Calculations on Sc$_{5}$Zr$_{2}$Ta$_{3}$Os$_{10}$ (No. 139) with r²SCAN yield a density of 14.43 g/cm³, an energy above competing phases of -2 meV/atom, a cohesive energy of 7.43 eV/atom and a states at Fermi level of 0.23 per eV per atom.
With r2SCAN+D4, we obtain for Hf3TeS (P4/nmm) a density of 10.64 g/cm³ and a states at Fermi level of 0.379 per eV per atom.
Calculations on BiIrMo3O12 (P21/c) with r²SCAN yield a density of 4.63 g/cm³ and a cohesive energy of 5.33 eV/atom.
Calculations on LiCaPO$_{4}$ (No. 82) with r²SCAN yield a density of 2.96 g/cm³, an energy above competing phases of 44 meV/atom and a cohesive energy of 5.50 eV/atom.
Calculations on Si (P41212) with r2SCAN+rVV10 yield a density of 2.27 g/cm³ and a cohesive energy of 4.76 eV/atom. Measurements on Si (Fd-3m) find a density of 2.3 g/cm³ (bulk) and a cohesive energy of 4.64 eV per atom (at 0 K).
Calculations on CrTc$_{9}$As$_{19}$Te (No. 6) with r2SCAN+rVV10 yield a density of 7.77 g/cm³, an energy above competing phases of 56 meV/atom, a cohesive energy of 4.39 eV/atom and a states at Fermi level of 0.35 per eV per atom.
With r2SCAN+rVV10, we obtain for CdAl$_{3}$SnAs$_{5}$ (No. 4) a density of 4.63 g/cm³, an energy above competing phases of 15 meV/atom and a cohesive energy of 3.56 eV/atom.
With r2SCAN+rVV10, we obtain for GaAl$_{3}$Ge$_{4}$As$_{4}$O$_{24}$ (No. 35) a density of 5.72 g/cm³, an energy above competing phases of 2 meV/atom and a cohesive energy of 5.13 eV/atom.